DFT results

According to DFT (LDA), Pd7Sr (space group No. 225) (in the CaPd7 lattice) has a density of electronic states g(E) within roughly 0.2 eV on either side of the Fermi level of 1.299 states/eV per atom.

At the DFT (PBEsol) level, Ba4LaNd3N4 (space group I4mm) shows a density of electronic states g(E) within roughly 0.4 eV on either side of the Fermi level of 1.848 states/eV per atom, a spin polarisation in the vicinity of the Fermi level of 70.14 % and a maximum site-projected spin moment of 2.886 μB.